Calculations on Ti<sub>2</sub>Au<sub>2</sub>C (R-3m, no. 166) with vdW-DF3-opt2 yield an enthalpy of formation of -0.62 eV per atom.
With LDA, we obtain for ScYSe<sub>3</sub> (P2<sub>1</sub>/m, no. 11) (remark: doubtful: it includes the strain energy of another functional's geometry) an enthalpy of formation of -1.78 eV per atom.
With r²SCAN, we obtain for RhCu<sub>2</sub>Al<sub>4</sub> (Cmmm, no. 65) an electronic density of states near the Fermi level (within about 0.2 eV) of 0.234 states/eV per atom, a Voigt–Reuss–Hill shear modulus of 90.46 GPa, a modulus of elasticity (Hill average) of 223.7 GPa, a ν<sub>VRH</sub> of 0.236, a longitudinal wave speed c<sub>L</sub> in a polycrystal of 6.827 km s⁻¹ and a transverse sound velocity v<sub>t</sub> of the polycrystalline aggregate of 4.010 km s⁻¹.
Calculations on ordered PuSe<sub>0.25</sub>S<sub>0.75</sub> (Pm-3m, no. 221) (biaxial ε<sub>∥</sub> = +0.8%, (001) plane) with PBEsol yield an electronic density of states near the Fermi level (within about 0.2 eV) of 3.244 states/eV per atom, a spin polarization near the Fermi level of 89.72 %, a maximum spin magnetic moment on a single atom of 4.913 μB and a half-trace of the in-plane stress tensor (compression negative) of 1.766 GPa.